Formula; Symmetry; Method; Remark; Energy relative to the composition-weighted average of Mn₂InB₂ and V₂InB₂ in their Cmmm forms [meV per atom]
MnVInB₂; C2/m, monoclinic; DFT-PBE; doubtful; 15.62